Calculated properties

formula, space group, theory, "highest vibration at Γ, without the longitudinal shift [cm⁻¹]", frequency of the strongest Raman line [cm⁻¹]
SbSeBr, Pnma, rev-vdW-DF2, 208, 199.7